Calculated properties

We ran SevenNet-0 (machine-learned potential) on CoPd<sub>7</sub> in Fm-3m and found that its modulus of rigidity (Hill average) is 46.87 GPa, its Young's modulus (Voigt–Reuss–Hill average) is 128.7 GPa, its C<sub>11</sub> is 197.0 GPa, its C<sub>12</sub> is 153.6 GPa, its C<sub>44</sub> is 78.02 GPa and its ν (Hill average) is 0.372. We ran r2SCAN+D3(BJ) on InGa<sub>3</sub>AsSb<sub>3</sub> in Amm2 and found that its ΔH<sub>f</sub> is -0.24 eV per atom. When AgPd<sub>5</sub>Cd<sub>2</sub> in I4/mmm is calculated with r2SCAN meta-GGA, the unit-cell edge length a is 5.889 angstrom, the theoretical density is 11.03 g/cm3 and the avg. NN distance r<sub>NN</sub> is 2.804 angstrom. We ran PBEsol+DMFT on Fe<sub>3</sub>Cu<sub>5</sub> in P2/m (at 16 GPa) and found that its largest persistent d-electron local moment in the paramagnet is 2.034 μ_B and its max. instantaneous d moment is 2.414 μ_B. We ran r2SCAN meta-GGA on Ir<sub>3</sub>Rh<sub>3</sub>Al<sub>2</sub> in Pmmm and found that its volume per atom is 13.9 Å^3/atom. We ran HSE06 hybrid DFT on GdNi<sub>2</sub>P<sub>2</sub> in I4/mmm (+1.6% uniaxial strain along [100]) and found that its calculated VBM–CBM gap is 0.00 eV. We ran LDA (VWN) on Co2Pt7 in P-31m and found that its net magnetic moment μ is 0.64 μ_B/atom. When K2AuCuSe2 in C2/m (-0.75% biaxial strain in the (010) plane) is calculated with MACE-MPA-0 (machine-learned potential), the total energy per atom referenced to zero strain is 0.555 meV per atom and the avg. in-plane stress (+ = tension) is -0.370 GPa. When Co<sub>2</sub>Pt<sub>3</sub>Ni<sub>3</sub> in Pm is calculated with r2SCAN meta-GGA, the ΔH<sub>f</sub> is -0.11 eV per atom. When W3GaC2 in P63/mmc (on the lattice of Ta3GaC2) is calculated with OFR2, the near-Fermi-level density of states (DOS, window half-width ≈ 0.4 eV) is 0.645 states/eV per atom. When MnPd<sub>3</sub> in P6<sub>3</sub>/mmc is calculated with AM05+SOC, the near-Fermi-level density of states (DOS, window half-width ≈ 0.2 eV) is 1.052 states/eV per atom, the largest atomic spin magnetic moment is 3.890 μ_B and the maximum absolute local orbital moment is 0.019 μ_B. When MnPd3 (long-period Cu3Au-type superlattice, I4/mmm) is measured, the ordered moment is 4.1 μB (powder, for Mn, neutron diffraction). When CaSn<sub>2</sub>S<sub>3</sub> in P-3m1 is calculated with GGA-PBEsol (remark: without LO-TO splitting), the maximum zone-center phonon frequency (no LO-TO splitting) is 255 cm^-1. We ran SevenNet-0 (machine-learned potential) on Fe<sub>2</sub>Co<sub>5</sub> in R-3m and found that its ΔH<sub>f</sub> is 0.05 eV per atom. We ran v2-sregTM on AuVS<sub>2</sub> in R-3m and found that its near-Fermi-level density of states (DOS, window half-width ≈ 0.2 eV) is 0.514 states/eV per atom and its average Fermi velocity is 3.303 10⁵ m/s. We ran r2SCAN meta-GGA on Be<sub>4</sub>CdSnS<sub>6</sub> in P2/m and found that its calculated VBM–CBM gap is 0.00 eV. We ran r2SCAN+D3(BJ) on C<sub>20</sub>H<sub>10</sub>N<sub>2</sub> in P-1 (at 2 GPa) (remark: without LO-TO splitting) and found that its maximum zone-center phonon frequency (no LO-TO splitting) is 3245 cm^-1.